Simulation summary

Calculations on a neutral C vacancy in ThCr4C4 in I4/m with DFT-r2SCAN yield a change in net spin moment caused by a single vacancy of 1.8 μ_B.
Calculations on LaCdB<sub>5</sub>O<sub>10</sub> in P2<sub>1</sub>/c with DFT-r2SCAN yield a modulus of rigidity of 64 GPa and a modulus of elasticity in tension of 168 GPa.